| formula | symmetry | system | theory | remark | result |
|---|---|---|---|---|---|
| Li2MgMn3O8 | P4332 | (100) surface, another cut | DFT-r2SCAN | may be polar | surface formation energy 1.41 J/m2 |
| Cs₂Ta₂Te₃Se₃ | P3m1 | - | r2SCAN+rVV10 | - | formation energy per atom -0.94 eV per atom |